Computed values

Task: estimate the r²SCAN result for an O atom (bonded to 4 Zn; 3.59 Å from the defect) at an O vacancy (charge 0; the missing O was bonded to 1 Ga and 3 Zn; nearest metals Zn at 1.2 Å, Ga at 1.9 Å, Zn at 2.3 Å, Zn at 2.6 Å and Zn at 3.6 Å) in amorphous multicomponent oxide with In, Ga and Zn cations in a mole ratio of 2:1:2 (remark: such values missed their lab check; a learned potential made the glass).
Answer: C_Q(¹⁷O) -1.91 MHz and quadrupolar asymmetry parameter ηQ 0.65

Task: estimate the LAK on r2SCAN geometries result for an O atom (bonded to 1 In, 1 Ga and 2 Zn at 1.85 to 2.41 Å) in amorphous multicomponent oxide with In, Ga and Zn cations in a mole ratio of 1:4:1 (pristine, quenched model 4) (remark: such values missed their lab check; a learned potential made the glass).
Answer: C_Q(¹⁷O) 3.28 MHz

Q: What does HSE06 on r2SCAN geometries give for an O atom (bonded to 3 In and 1 Zn; 2.76 Å from the defect) at an O vacancy holding one H (charge +1; as H on metal; the missing O was bonded to 3 In and 1 Zn; nearest metals Zn at 2.0 Å, In at 2.1 Å, In at 2.2 Å, In at 2.8 Å and In at 3.5 Å) in amorphous indium-zinc oxide (2:1 In:Zn) (remark: such values missed their lab check; a learned potential made the glass)?
A: The C_Q(¹⁷O) is 2.64 MHz.

Task: estimate the HSE06 on r2SCAN geometries result for an O atom (bonded to 1 In and 3 Zn; 2.80 Å from the defect) at interstitial H (charge -1; as H on metal; nearest metals Zn at 1.8 Å, In at 2.0 Å, In at 3.3 Å, In at 3.3 Å and In at 3.4 Å) in amorphous indium-zinc oxide (5:1 In:Zn) (remark: such values missed their lab check; a learned potential made the glass; usually not the lowest form at this charge).
Answer: C_Q(¹⁷O) -1.42 MHz

Q: What does r²SCAN give for an O atom (bonded to 3 Ga; 2.96 Å from the defect) at an O vacancy (charge 0; the missing O was bonded to 1 Ga and 2 Zn; nearest metals Ga at 1.5 Å, Zn at 1.6 Å, Zn at 1.7 Å, Zn at 3.5 Å and Zn at 3.6 Å) in amorphous gallium-zinc oxide (1:1 Ga:Zn) (remark: such values missed their lab check; a learned potential made the glass)?
A: The C_Q(¹⁷O) is 5.65 MHz and the quadrupolar asymmetry parameter ηQ is 0.50.

Q: What does HSE06 on r2SCAN geometries give for an O atom (bonded to 2 In and 1 Ga; 2.92 Å from the defect) at an O vacancy with one H 2.6 Å away (charge -1; as H on metal; the missing O was bonded to 3 In and 1 Ga; the metals nearest to the vacant site are In at 1.7 Å, Ga at 2.2 Å, In at 2.2 Å, Ga at 2.5 Å and Ga at 3.5 Å) in amorphous indium-gallium oxide (2:1 In:Ga) (remark: such values missed their lab check; a learned potential made the glass; metals trap two of the electrons, and in HSE06 such forms are almost never as stable as charge +1)?
A: The C_Q(¹⁷O) is 3.71 MHz.

Task: estimate the HSE06 on r2SCAN geometries result for an O atom (bonded to 2 In and 2 Zn; 3.16 Å from the defect) at an O vacancy holding one H (charge -1; as H on metal; the missing O was bonded to 1 In and 3 Zn; nearest metals Zn at 1.5 Å, Zn at 1.9 Å, In at 2.2 Å, Zn at 2.7 Å and Zn at 2.9 Å) in amorphous indium-zinc oxide (1:3 In:Zn) (remark: such values missed their lab check; a learned potential made the glass; it may ionize in a larger cell; metals trap two of the electrons, and in HSE06 such forms are almost never as stable as charge +1; the sign means little, as η is near 1).
Answer: C_Q(¹⁷O) 0.90 MHz

Q: What does LAK on r2SCAN geometries give for an O atom (bonded to 2 Ga and 1 Zn; 3.56 Å from the defect) at an O vacancy (charge 0; the missing O was bonded to 3 Ga; nearest metals Ga at 1.6 Å, Ga at 1.7 Å, Ga at 2.1 Å, Zn at 2.8 Å and Ga at 3.0 Å) in amorphous gallium-zinc oxide (5:1 Ga:Zn) (remark: such values missed their lab check; a learned potential made the glass)?
A: The C_Q(¹⁷O) is 5.32 MHz.

Task: estimate the LAK on r2SCAN geometries result for an O atom (bonded to 2 In and 2 Zn; 3.01 Å from the defect) at an O vacancy (charge 0; the missing O was bonded to 4 Zn; nearest metals Zn at 1.6 Å, Zn at 1.6 Å, Zn at 1.7 Å, Zn at 2.1 Å and Ga at 3.5 Å) in amorphous In-Ga-Zn oxide (In:Ga:Zn = 5:1:6) (remark: such values missed their lab check; a learned potential made the glass).
Answer: C_Q(¹⁷O) 3.81 MHz

Q: What does LAK on r2SCAN geometries give for an O atom (bonded to 3 In and 1 Zn; 2.76 Å from the defect) at an O vacancy holding two H (charge +2; as one H on metal and a hydroxyl; the missing O was bonded to 3 In; nearest metals In at 2.1 Å, In at 2.1 Å, In at 2.2 Å, In at 3.0 Å and In at 3.5 Å) in amorphous multicomponent oxide with In, Ga and Zn cations in a mole ratio of 4:1:1 (remark: such values missed their lab check; a learned potential made the glass; the structure isn't a minimum in HSE06)?
A: The C_Q(¹⁷O) is -0.76 MHz.

Task: estimate the r²SCAN result for an O atom (bonded to 4 In; 2.82 Å from the defect) at an O vacancy holding two H (charge +2; as one H on metal and a hydroxyl; the missing O was bonded to 4 In; nearest metals In at 2.2 Å, In at 2.2 Å, In at 2.2 Å, In at 2.7 Å and In at 3.8 Å) in amorphous indium-gallium oxide (3:1 In:Ga) (remark: such values missed their lab check; a learned potential made the glass).
Answer: C_Q(¹⁷O) -3.22 MHz and quadrupolar asymmetry parameter ηQ 0.51

Task: estimate the r²SCAN result for an O atom (bonded to 1 In and 2 Ga; to 2 In and 2 Ga without the defect; 2.72 Å from the defect) at an O vacancy holding one H (charge -1; as H on metal; the missing O was bonded to 1 In, 1 Ga and 2 Zn; nearest metals Zn at 1.3 Å, Ga at 1.9 Å, Zn at 1.9 Å, In at 2.6 Å and Ga at 3.2 Å) in amorphous InGaZnO4 (cooled at 3 K/ps) (remark: such values missed their lab check; a learned potential made the glass; it may ionize in a larger cell; metals trap two of the electrons, and in HSE06 such forms are almost never as stable as charge +1).
Answer: C_Q(¹⁷O) -5.15 MHz and quadrupolar asymmetry parameter ηQ 0.69

Task: estimate the LAK on r2SCAN geometries result for an O atom (bonded to 3 Ga at 1.82 to 2.03 Å) in a-Ga₂O₃ (pristine, quenched model 8) (remark: such values missed their lab check; a learned potential made the glass).
Answer: C_Q(¹⁷O) 4.56 MHz

Q: What does HSE06 on r2SCAN geometries give for an O atom (bonded to 3 In and 1 Zn; 2.82 Å from the defect) at an O vacancy holding two H (charge 0; as two H on metals; the missing O was bonded to 3 In; nearest metals In at 1.9 Å, In at 2.3 Å, In at 2.4 Å, Zn at 3.2 Å and Zn at 3.3 Å) in amorphous indium-zinc oxide (1:1 In:Zn) (remark: such values missed their lab check; a learned potential made the glass; includes a lasting rearrangement of the glass)?
A: The C_Q(¹⁷O) is 3.08 MHz.

Q: What does r²SCAN give for an O atom (bonded to 2 Ga and 1 Zn; 3.56 Å from the defect) at an O vacancy with one H 3.8 Å away (charge -1; as H on metal; the missing O was bonded to 2 Ga and 1 Zn; the metals nearest to the vacant site are Zn at 1.7 Å, Ga at 1.8 Å, Zn at 2.1 Å, Zn at 2.4 Å and Zn at 2.8 Å) in amorphous gallium-zinc oxide (1:2 Ga:Zn) (remark: such values missed their lab check; a learned potential made the glass; metals trap two of the electrons, and in HSE06 such forms are almost never as stable as charge +1)?
A: The C_Q(¹⁷O) is 3.53 MHz and the quadrupolar asymmetry parameter ηQ is 0.41.

Task: estimate the LAK on r2SCAN geometries result for an O atom (bonded to 1 Ga and 3 Zn at 1.86 to 2.16 Å) in amorphous Ga-Zn oxide (Ga:Zn = 1:5) (defect-free, quenched sample 3) (remark: such values missed their lab check; a learned potential made the glass).
Answer: C_Q(¹⁷O) -3.30 MHz

Q: What does LAK on r2SCAN geometries give for an O atom (bonded to 2 Ga and 1 Zn at 1.83 to 1.97 Å) in amorphous multicomponent oxide with In, Ga and Zn cations in a mole ratio of 1:2:1 (pristine, quenched model 5) (remark: such values missed their lab check; a learned potential made the glass)?
A: The C_Q(¹⁷O) is 5.16 MHz.

Q: What does LAK on r2SCAN geometries give for an O atom (bonded to 3 Ga at 1.83 to 1.91 Å) in amorphous Ga-Zn oxide (Ga:Zn = 2:1) (defect-free, quenched sample 7) (remark: such values missed their lab check; a learned potential made the glass)?
A: The C_Q(¹⁷O) is 5.39 MHz.

Task: estimate the LAK on r2SCAN geometries result for an O atom (bonded to 1 In, 2 Ga and 1 Zn at 1.95 to 2.21 Å) in amorphous multicomponent oxide with In, Ga and Zn cations in a mole ratio of 2:3:1 (pristine, quenched model 8) (remark: such values missed their lab check; a learned potential made the glass).
Answer: C_Q(¹⁷O) -2.74 MHz

Q: What does r2SCAN with semicore states give for an O atom (bonded to 1 Ga and 2 Zn at 1.83 to 1.96 Å) in amorphous In-Ga-Zn oxide (In:Ga:Zn = 1:3:6) (defect-free, quenched sample 7) (remark: such values missed their lab check; a learned potential made the glass)?
A: The C_Q(¹⁷O) is 5.31 MHz.

Q: What does r²SCAN give for an O atom (bonded to 1 In, 1 Ga and 2 Zn; 2.79 Å from the defect) at an O vacancy holding one H (charge -1; as H on metal; the missing O was bonded to 3 In and 1 Ga; nearest metals Ga at 1.6 Å, In at 1.8 Å, In at 2.3 Å, In at 2.7 Å and In at 3.4 Å) in amorphous multicomponent oxide with In, Ga and Zn cations in a mole ratio of 3:1:1 (remark: such values missed their lab check; a learned potential made the glass; metals trap two of the electrons, and in HSE06 such forms are almost never as stable as charge +1)?
A: The C_Q(¹⁷O) is -2.47 MHz and the quadrupolar asymmetry parameter ηQ is 0.16.

Task: estimate the r²SCAN result for an O atom (bonded to 1 In and 3 Zn; 3.47 Å from the defect) at interstitial H (charge +1; as a hydroxyl; nearest metals Zn at 2.4 Å, Zn at 2.4 Å, Zn at 2.5 Å, Zn at 2.6 Å and Zn at 2.7 Å) in amorphous indium-zinc oxide (1:5 In:Zn) (remark: such values missed their lab check; a learned potential made the glass; includes a lasting rearrangement of the glass).
Answer: C_Q(¹⁷O) -3.06 MHz and quadrupolar asymmetry parameter ηQ 0.72

Q: What does r²SCAN give for an O atom (bonded to 3 In and 1 Zn; 2.79 Å from the defect) at an O vacancy (charge 0; the missing O was bonded to 4 In; nearest metals In at 2.0 Å, In at 2.1 Å, In at 2.2 Å, In at 2.6 Å and Ga at 3.5 Å) in amorphous In-Ga-Zn oxide (In:Ga:Zn = 3:1:2) (remark: such values missed their lab check; a learned potential made the glass; includes a lasting rearrangement of the glass)?
A: The C_Q(¹⁷O) is 3.11 MHz and the quadrupolar asymmetry parameter ηQ is 0.88.

Task: estimate the HSE06 on r2SCAN geometries result for an O atom (bonded to 4 In; 3.95 Å from the defect) at an O vacancy holding one H (charge +1; as H on metal; the missing O was bonded to 4 In; nearest metals In at 2.0 Å, In at 2.2 Å, In at 2.2 Å, In at 2.3 Å and Ga at 3.3 Å) in amorphous multicomponent oxide with In, Ga and Zn cations in a mole ratio of 3:2:1 (remark: such values missed their lab check; a learned potential made the glass).
Answer: C_Q(¹⁷O) 2.98 MHz